At the r2SCAN level, tetragonal LaCu₂Si₂ in I4/mmm, no. 139 shows an elastic stiffness constant C11 of 205 GPa, an elastic stiffness constant C12 of 50.8 GPa, an elastic stiffness constant C13 of 81.6 GPa, an elastic stiffness constant C33 of 179 GPa, an elastic stiffness constant C44 of 91.2 GPa and an elastic stiffness constant C66 of 66.1 GPa. At the r2SCAN level, YCo3Al2 in P6/mmm shows a resistivity–mean free path product along the worst axis of 30.8 ×10⁻¹⁶ Ω m². At the r2SCAN+rVV10 shifted to the HSE06 gap level, hexagonal Na₃Sr₃GaP₄ in P6₃mc, no. 186 shows a refractive index in the long-wavelength limit of 2.63, an ε∞ of 6.89, an index of refraction n for 589 nm light of 2.94, a long-wavelength Δn of 0.031, a Δn(589 nm) of 0.027 and a direct-transition absorption onset at α = 1 × 10⁴ cm⁻¹ of 1.62 eV. At the r2SCAN level, orthorhombic Np₃Rh₄P₄ in Immm, no. 71 shows a plasma frequency of 2.03 eV, a Fermi-surface rms average of vF of 2.31 ×10⁵ m/s, a λ × ρ0 of 30.9 ×10⁻¹⁶ Ω m², a smallest principal plasma frequency of 1.29 eV, a maximum plasma energy ħω_p of 2.67 eV and a product of resistivity and electron mean free path along the most favourable axis of 18.7 ×10⁻¹⁶ Ω m². According to r2SCAN, hexagonal BaNi₃Au₂ in P6/mmm, no. 191 has a net magnetic moment μ of 0.21 Bohr magnetons per atom. According to r2SCAN+rVV10 shifted to the HSE06 gap, orthorhombic RbHg₂F in Cmcm, no. 63 has a refractive index in the long-wavelength limit of 2.75, an ε∞ of 7.57, an index of refraction n for 589 nm light of 3.60, a long-wavelength Δn of 0.466, a Δn(589 nm) of 1.176 and a direct-transition absorption onset at α = 1 × 10⁴ cm⁻¹ of 1.83 eV. According to r2SCAN, orthorhombic CuCdPdO₄ in Imma, no. 74 has a volume per atom of 12.1 A^3/atom. According to r2SCAN, monoclinic Nb₂Mn₃Ga in C2, no. 5 has a n(Ga 4p) per atom summed over filled states of 2.7 and a centroid of the occupied Ga 4p PDOS (EF = 0) of -3.27 eV. According to r2SCAN, monoclinic RhAu₂Zn₈ in C2/m, no. 12 has an elastic stiffness constant C44 of 17.4 GPa, an elastic stiffness constant C55 of 40.3 GPa, an elastic stiffness constant C66 of 30.2 GPa, an elastic stiffness constant C15 of -2.0 GPa, an elastic stiffness constant C25 of -0.1 GPa and an elastic stiffness constant C35 of 10.8 GPa. At the r2SCAN level, Zr6MoTe2 in P-62m shows an abs. cross section per particle volume (small sphere in water, 400–700 nm) of 13 μm²/μm³ and an abs. cross section per particle volume (small sphere in water, 700–1350 nm) of 4.5 μm²/μm³. At the r2SCAN level, cubic Ti₈CN₇ in Fm3̄m, no. 225 shows a volume per atom of 9.6 A^3/atom. At the r2SCAN level, rhombohedral Cs₂LaU₃O₁₂ in R3̄m, no. 166 shows a volume per atom of 20.2 A^3/atom. At the r2SCAN shifted to the HSE06 gap level, tetragonal Li₂TiGeO₅ in P4/nmm, no. 129 shows a refractive index at 589 nm (E ⊥ c) of 1.83 and a refractive index along the c axis at 589 nm of 1.91. At the r2SCAN level, tetragonal Hf₃Co₂Ru in P4/mmm, no. 123 shows a NN Hf–Co separation of 2.75 Å and a NN Hf–Ru separation of 2.79 Å. According to r2SCAN, rhombohedral Tb₂AuAl₆Si₄ in R3̄m, no. 166 has an incompressibility of 91 GPa. According to HSE06, C2H6Br3InSe in Pnma has a calculated Eg (direct) of 4.27 eV and a calculated band-gap energy (incl. SOC) of 4.23 eV. According to r2SCAN, orthorhombic Pd₄Au₃ in Immm, no. 71 has an abs. cross section per particle volume (small sphere in water, 400–700 nm) of 20 μm²/μm³ and an abs. cross section per particle volume (small sphere in water, 700–1350 nm) of 4.3 μm²/μm³. According to r2SCAN, hexagonal YbNi₃Ga₂ in P6/mmm, no. 191 has a n(Yb 5d) per atom summed over filled states of 2.0, a centroid of the occupied Yb 5d PDOS (EF = 0) of -3.79 eV, a n(Yb 4f) per atom summed over filled states of 13.7, a centroid of the occupied Yb 4f PDOS (EF = 0) of -0.47 eV, a n(Ni 3d) per atom summed over filled states of 8.9 and a centroid of the occupied Ni 3d PDOS (EF = 0) of -2.03 eV. At the r2SCAN level, hexagonal BaAg₄Sn₆ in P6̄m2, no. 187 shows a resistivity–mean free path product along the worst axis of 20.8 ×10⁻¹⁶ Ω m². According to r2SCAN, triclinic Rb₂Bi(ClO₄)₅ in P1̄, no. 2 has a n(Rb 4p) per atom summed over filled states of 6.0, an occupied Rb 4p band centre relative to the VBM of -7.73 eV, a n(Bi 6s) per atom summed over filled states of 1.9, an occupied Bi 6s band centre relative to the VBM of -8.21 eV, a n(Bi 6p) per atom summed over filled states of 1.2 and an occupied Bi 6p band centre relative to the VBM of -5.12 eV. According to r2SCAN, rhombohedral PaPu₂Zn₆ in R3̄m, no. 166 has a 450 nm reflectance of 60 %, a 550 nm reflectance of 62 %, a 633 nm reflectance of 61 % and a 650 nm reflectance of 61 %. According to r2SCAN+rVV10, monoclinic C₁₀H₆ClNO in P2₁/c, no. 14 has a formation energy per atom of -0.08 eV atom⁻¹. At the r2SCAN level, Ti2NiIr2AuAl2 in P-4m2 shows a plasma frequency of 1.61 eV, a Fermi-surface rms average of vF of 2.19 ×10⁵ m/s, a λ × ρ0 of 50.1 ×10⁻¹⁶ Ω m², a smallest principal plasma frequency of 1.43 eV, a maximum plasma energy ħω_p of 1.69 eV and a product of resistivity and electron mean free path along the most favourable axis of 44.8 ×10⁻¹⁶ Ω m². According to r2SCAN, cubic Cu₆VWSe₈ in F4̄3m, no. 216 has a spin splitting between the valence band edges of 0.99 eV and a spin splitting between the conduction band edges of 0.01 eV. At the r2SCAN level, trigonal SrYPd₂P₂ in P3̄m1, no. 164 shows an absorptive part of the interband relative permittivity at 3 eV of 5.4 and an absorptive part of the interband relative permittivity at 5 eV of 6.1. According to r2SCAN, orthorhombic La₃NiAl₄ in Pmmn, no. 59 has a 450 nm reflectance of 55 %, a 550 nm reflectance of 58 %, a 633 nm reflectance of 57 % and a 650 nm reflectance of 58 %. At the HSE06 level, monoclinic Na₂AgNpS₄ in P2/m, no. 10 shows a calculated energy gap of 0.07 eV. According to r2SCAN+rVV10, La8Sb3Te4Se in R-3m has a Fermi-level DOS projected onto Se 4p orbitals (per eV per Se atom) of 0.037. At the r2SCAN level, tetragonal Pd₄Cu₄Zn in I4/mmm, no. 139 shows a zz component of the Pd electric-field-gradient tensor in its principal axis system of -1.92 ×10²¹ V/m², a ηQ(Pd) of 0.80, a Pd NQCC (absolute value) of 30.7 MHz, a highest Pd NQR frequency of 8.40 MHz, a zz component of the Cu electric-field-gradient tensor in its principal axis system of 2.20 ×10²¹ V/m² and a ηQ(Cu) of 0.50. At the r2SCAN+rVV10 level, monoclinic Pb₂CuO₂BrCl in Cm, no. 8 shows an E above hull of 27 meV/atom, an atomization energy per atom of 3.84 eV atom⁻¹, a density ρ of 7.39 g cm⁻³ and a formation energy with SOC of -1.070 eV atom⁻¹. According to HSE06, monoclinic CaMnInCl₅ in C2/c, no. 15 has a largest sphere-integrated Mn moment magnitude of 4.36 Bohr magnetons. According to r2SCAN, orthorhombic PtS₂ in Pnma, no. 62 has an energy separation ΔE to the next valence band of 0.02 eV.